Simulation summary

A surface Ru atom (bonded to 9 Ru, and to Mo of the adsorbate; 1.1 Å below the adsorbate-free surface's top heavy atom) beside intact adsorbed Mo(C6H6)2 on Ru(0001) surface with a 1/4 ML p(2×2) oxygen adlayer in hcp hollow sites (coverage = 0.99/nm2) was studied in RPBE ΔSCF on r2SCAN+rVV10 geometries (remark: its lab check passed, but had no case like this; partly dissociated, with a bond stretched by over 18%; at best metastable, as a reacted form is lower; a bond of the surface opens), where its binding energy of the Ru 3d5/2 photoemission line (zero at the Fermi level, calibrated using one measured line) equals 279.99 eV and its Ru 3d5/2 binding energy shift relative to the substrate peak equals 0.00 eV.